Simulation summary

Within HSE06, Pb4SeS3 (R-3m) is found to have a computed band gap of 0.8 eV.